compound; symmetry; theory; theoretical Eg [eV]; experiment
In4Sn3O12; P-1; HSE06; 2.76; In4Sn3O12 (R-3): optical gap = 3.5 eV (rough estimate from transmission spectrum, degenerate n-type sputtered film, optical transmission)
TlSbO2; C2/c; HSE06; 2.15; -